Formula & System & Functional & Remark & Result \\
\hline
dissociation of Al(CH3CH(CH3)O)(CH3)2* into Al(CH3)2* and CH3CH(CH3)O* on Al-terminated γ-TiAl(110) & - & harmonic transition-state theory on optB88-vdW//rev-vdW-DF2 & the same calculation in rev-vdW-DF2 missed its lab check on barriers & log10(kf/s⁻¹) at 200 °C 4.9; log10(kf/s⁻¹) at 300 °C 6.4; log10(kf/s⁻¹) at 400 °C 7.5; log₁₀(k_−1/s⁻¹), reverse step, per site with θ = 1 for each reacting adsorbate, T = 300 °C 9.1; common logarithm of the reaction probability per molecule striking the surface from the gas at 300 °C 0.0 \\
the reaction Al(CH3)2Cl* → Al(CH3)Cl* + CH3* on Al/Rh-terminated RhAl(110) & - & harmonic transition-state theory on RPBE//rev-vdW-DF2 & - & log10(kf/s⁻¹) at 200 °C 12.6; log10(kf/s⁻¹) at 300 °C 12.6; log10(kf/s⁻¹) at 400 °C 12.6; log₁₀(k_−1/s⁻¹), reverse step, per site with θ = 1 for each reacting adsorbate, T = 300 °C 10.5; common logarithm of the reaction probability per molecule striking the surface from the gas at 300 °C -1.2 \\
the reaction CH3Cl* → CH3* + Cl* on Ir(111) & - & harmonic transition-state theory on optB88-vdW//rev-vdW-DF2 & the same calculation in rev-vdW-DF2 missed its lab check on barriers; a stray imaginary mode, so a lower structure may lie near; the program warned about an electronic state & log10(kf/s⁻¹) at 200 °C 2.1; log10(kf/s⁻¹) at 300 °C 4.0; log10(kf/s⁻¹) at 400 °C 5.5; log₁₀(k_−1/s⁻¹), reverse step, per site with θ = 1 for each reacting adsorbate, T = 300 °C -4.3; common logarithm of the reaction probability per molecule striking the surface from the gas at 300 °C -6.5 \\
dissociation of adsorbed SiF2I into adsorbed SiF2 and adsorbed I on the Si-terminated (021) surface of C49-TiSi2 (indexed with a < c < b) & - & harmonic transition-state theory on rev-vdW-DF2 & this method missed its lab check on barriers; a pose with a barely broken bond is lower; the surface itself rearranges; an earlier saddle may be higher & log10(kf/s⁻¹) at 200 °C 12.3; log10(kf/s⁻¹) at 300 °C 12.3; log10(kf/s⁻¹) at 400 °C 12.3 \\
surface reaction SiHCl3(ads) → SiCl3(ads) + H(ads) on Co/Si-terminated CoSi(100) initially covered with 7.7 O adatoms per nm² & supercell area of 1.17 nm² & harmonic transition-state theory on rev-vdW-DF2 & this method missed its lab check on clean surfaces' barriers; the surface itself rearranges; the layer rearranges into a lower form than its reference; an adsorbed state may be short-lived; it may split as it lands; the layer has a lower arrangement that the search missed; counts from the reactant's rearranged layer; the barrier may be too low, as DFT didn't follow the whole path & log10(kf/s⁻¹) at 200 °C 10.2; log10(kf/s⁻¹) at 300 °C 10.6; log10(kf/s⁻¹) at 400 °C 10.9 \\
surface reaction HCOOH_ads → HCOO_ads + H_ads on single-crystal Rh(211) & - & harmonic transition-state theory on rev-vdW-DF2 & this method missed its lab check on barriers & log10(kf/s⁻¹) at 200 °C 10.5; log10(kf/s⁻¹) at 300 °C 10.9; log10(kf/s⁻¹) at 400 °C 11.2; log₁₀(k_−1/s⁻¹), reverse step, per site with θ = 1 for each reacting adsorbate, T = 300 °C 3.2; common logarithm of the reaction probability per molecule striking the surface from the gas at 300 °C 0.0 \\
dissociation of adsorbed CH2CH into adsorbed C2H2 and H on the Ni/Si-terminated NiSi(111) surface & - & harmonic transition-state theory on optB88-vdW//rev-vdW-DF2 & the same calculation in rev-vdW-DF2 missed its lab check on barriers & log10(kf/s⁻¹) at 200 °C -0.2; log10(kf/s⁻¹) at 300 °C 2.2; log10(kf/s⁻¹) at 400 °C 3.8; log₁₀(k_−1/s⁻¹), reverse step, per site with θ = 1 for each reacting adsorbate, T = 300 °C 3.3 \\
transfer of one iodine atom from adsorbed Al(acac)I2 to the Al/Co-terminated CoAl(110) surface to form adsorbed Al(acac)I & acac: acetylacetonate & harmonic transition-state theory on RPBE//rev-vdW-DF2 & an adsorbate has partly split; the barrier may be far too high, as the path may not begin at the reactant's lowest pose & log10(kf/s⁻¹) at 200 °C -9.5; log10(kf/s⁻¹) at 300 °C -5.9; log10(kf/s⁻¹) at 400 °C -3.4 \\
elementary step PF2* → PF* + F* on Si-terminated MoSi2(10-11) (hexagonal phase) & - & harmonic transition-state theory on r2SCAN+rVV10//rev-vdW-DF2 & the same calculation in rev-vdW-DF2 missed its lab check on barriers; the surface itself rearranges & log10(kf/s⁻¹) at 200 °C 4.9; log10(kf/s⁻¹) at 300 °C 6.3; log10(kf/s⁻¹) at 400 °C 7.3; log₁₀(k_−1/s⁻¹), reverse step, per site with θ = 1 for each reacting adsorbate, T = 300 °C 3.2 \\
dissociation AlH2(acac)* → AlH2* + acac* on the Al/Ni-terminated NiAl(110) surface & acac: acetylacetonate & harmonic transition-state theory on r2SCAN+rVV10//rev-vdW-DF2 & the same calculation in rev-vdW-DF2 missed its lab check on barriers & log10(kf/s⁻¹) at 200 °C -4.7; log10(kf/s⁻¹) at 300 °C -1.6; log10(kf/s⁻¹) at 400 °C 0.5; log₁₀(k_−1/s⁻¹), reverse step, per site with θ = 1 for each reacting adsorbate, T = 300 °C 8.4; common logarithm of the reaction probability per molecule striking the surface from the gas at 300 °C 0.0 \\
reaction Cu(hfac)2* → Cu(CF3C(O)CC(CF3)O)(hfac)* + H* on Al-terminated θ-CuAl2(001) precovered with 0.5 hfac per nm² & 1.83 nm² cell, hfac: hexafluoroacetylacetonate & harmonic transition-state theory on RPBE//rev-vdW-DF2 & an adsorbed state may be short-lived; it may split as it lands; the surface itself rearranges; may be too fast, as any rise to the separated fragments isn't counted & log10(kf/s⁻¹) at 200 °C -10.7; log10(kf/s⁻¹) at 300 °C -6.5; log10(kf/s⁻¹) at 400 °C -3.5 \\
reaction Mo((CH3)3CN)2(N(CH3)2)2* + O* → Mo(CH3C(CH2)(CH3)N)((CH3)3CN)(N(CH3)2)2* + OH* on Mo(110) & - & harmonic transition-state theory on rev-vdW-DF2 & this method missed its lab check on barriers & log10 of the forward rate constant in s⁻¹ at 200 °C, per site at unit coverages -2.6; log10 of the forward rate constant in s⁻¹ at 300 °C, per site at unit coverages 0.1; log10 of the forward rate constant in s⁻¹ at 400 °C, per site at unit coverages 2.0; log₁₀(k_−1/s⁻¹), reverse step, per site with θ = 1 for each reacting adsorbate, T = 300 °C 6.0 \\
elementary step Ru(CH2CHCHCH2)* → Ru(CH2CHCHCH)* + H* on O-covered Ru(0001) with 11.8 preadsorbed O atoms per nm² & supercell area of 1.02 nm² & harmonic transition-state theory on optB88-vdW//rev-vdW-DF2 & the same calculation in rev-vdW-DF2 missed its lab check on clean surfaces' barriers; the barrier may be too high, as the path starts above the reactants' lowest state & log10(kf/s⁻¹) at 200 °C -1.4; log10(kf/s⁻¹) at 300 °C 1.0; log10(kf/s⁻¹) at 400 °C 2.8; log₁₀(k_−1/s⁻¹), reverse step, per site with θ = 1 for each reacting adsorbate, T = 300 °C 7.7 \\
reaction Zn(C2H5)(acac)* → Zn(acac)* + C2H5* on Cu(111) & acac: acetylacetonate & harmonic transition-state theory on optB88-vdW//rev-vdW-DF2 & the same calculation in rev-vdW-DF2 missed its lab check on barriers & log10(kf/s⁻¹) at 200 °C 9.1; log10(kf/s⁻¹) at 300 °C 9.7; log10(kf/s⁻¹) at 400 °C 10.2; log₁₀(k_−1/s⁻¹), reverse step, per site with θ = 1 for each reacting adsorbate, T = 300 °C 10.9; common logarithm of the reaction probability per molecule striking the surface from the gas at 300 °C 0.0 \\
decomposition of surface-bound AlH(CH3)2 to surface-bound AlH(CH3) and CH3 on aluminum-terminated Al3Ti(110) & - & harmonic transition-state theory on optB88-vdW//rev-vdW-DF2 & the same calculation in rev-vdW-DF2 missed its lab check on barriers; no saddle was found on the path & log10(kf/s⁻¹) at 200 °C 12.8; log10(kf/s⁻¹) at 300 °C 12.9; log10(kf/s⁻¹) at 400 °C 13.0; log₁₀(k_−1/s⁻¹), reverse step, per site with θ = 1 for each reacting adsorbate, T = 300 °C 11.8; common logarithm of the reaction probability per molecule striking the surface from the gas at 300 °C 0.0 \\
decomposition of adsorbed CHNC to adsorbed CH and adsorbed CN on the Ni(111) surface & - & harmonic transition-state theory on RPBE//rev-vdW-DF2 & - & log10(kf/s⁻¹) at 200 °C 9.5; log10(kf/s⁻¹) at 300 °C 10.2; log10(kf/s⁻¹) at 400 °C 10.7; log₁₀(k_−1/s⁻¹), reverse step, per site with θ = 1 for each reacting adsorbate, T = 300 °C 3.9 \\
dissociation of adsorbed CH2OH into CHOH* and H* on Si-terminated NiSi2(111) & - & harmonic transition-state theory on RPBE//rev-vdW-DF2 & - & log10(kf/s⁻¹) at 200 °C -1.9; log10(kf/s⁻¹) at 300 °C 0.6; log10(kf/s⁻¹) at 400 °C 2.4; log₁₀(k_−1/s⁻¹), reverse step, per site with θ = 1 for each reacting adsorbate, T = 300 °C 8.2 \\
decomposition of adsorbed Ti(NH2)Cl2 to adsorbed TiCl2 and adsorbed NH2 on N/Ti-terminated TiN(100) & - & harmonic transition-state theory on r2SCAN+rVV10//rev-vdW-DF2 & the same calculation in rev-vdW-DF2 missed its lab check on barriers & log10(kf/s⁻¹) at 200 °C -0.5; log10(kf/s⁻¹) at 300 °C 1.8; log10(kf/s⁻¹) at 400 °C 3.4; log₁₀(k_−1/s⁻¹), reverse step, per site with θ = 1 for each reacting adsorbate, T = 300 °C 10.3 \\
fragmentation Ta(NH)F4(a) → TaF4(a) + NH(a) on (10-11)-oriented ε-TaN with nitrogen termination & - & harmonic transition-state theory on rev-vdW-DF2 & this method missed its lab check on barriers & log10(kf/s⁻¹) at 200 °C 8.4; log10(kf/s⁻¹) at 300 °C 9.3; log10(kf/s⁻¹) at 400 °C 9.9; log₁₀(k_−1/s⁻¹), reverse step, per site with θ = 1 for each reacting adsorbate, T = 300 °C 5.1 \\
the reaction SiCl* → Cl* + Si* on Ru/Si-terminated CsCl-type RuSi(110) & - & harmonic transition-state theory on optB88-vdW//rev-vdW-DF2 & the same calculation in rev-vdW-DF2 missed its lab check on barriers & log10(kf/s⁻¹) at 200 °C 4.2; log10(kf/s⁻¹) at 300 °C 5.7; log10(kf/s⁻¹) at 400 °C 6.7; log₁₀(k_−1/s⁻¹), reverse step, per site with θ = 1 for each reacting adsorbate, T = 300 °C 11.5 \\
the reaction CH3N(C)CHC* → CH3NC* + CHC* on Co(0001) & - & harmonic transition-state theory on rev-vdW-DF2 & this method missed its lab check on barriers & log10(kf/s⁻¹) at 200 °C 1.4; log10(kf/s⁻¹) at 300 °C 3.5; log10(kf/s⁻¹) at 400 °C 4.9; log₁₀(k_−1/s⁻¹), reverse step, per site with θ = 1 for each reacting adsorbate, T = 300 °C 1.5 \\
decomposition of surface-bound SiF2N(CH3)2 to surface-bound N(CH3)2 and SiF2 on silicon-terminated tetragonal WSi2(112) & - & harmonic transition-state theory on RPBE//rev-vdW-DF2 & - & log10(kf/s⁻¹) at 200 °C 7.7; log10(kf/s⁻¹) at 300 °C 8.6; log10(kf/s⁻¹) at 400 °C 9.3; log₁₀(k_−1/s⁻¹), reverse step, per site with θ = 1 for each reacting adsorbate, T = 300 °C 7.5 \\
the reaction Ta(CH3)* → Ta(CH2)* + H* on Al-terminated Al3Ta(110) & - & harmonic transition-state theory on r2SCAN+rVV10//rev-vdW-DF2 & the same calculation in rev-vdW-DF2 missed its lab check on barriers; the barrier may be too low, as DFT didn't follow the whole path & log10(kf/s⁻¹) at 200 °C 5.6; log10(kf/s⁻¹) at 300 °C 6.8; log10(kf/s⁻¹) at 400 °C 7.6; log₁₀(k_−1/s⁻¹), reverse step, per site with θ = 1 for each reacting adsorbate, T = 300 °C 10.0 \\
H2O* + I* → HI* + OH* on the Si-terminated IrSi(011) surface (b < a < c) & - & harmonic transition-state theory on RPBE//rev-vdW-DF2 & a lower minimum lies just before the saddle; probably too high; no saddle, and the path may rise further & log10 of the forward rate constant in s⁻¹ at 200 °C, per site at unit coverages 8.5; log10 of the forward rate constant in s⁻¹ at 300 °C, per site at unit coverages 9.5; log10 of the forward rate constant in s⁻¹ at 400 °C, per site at unit coverages 10.2 \\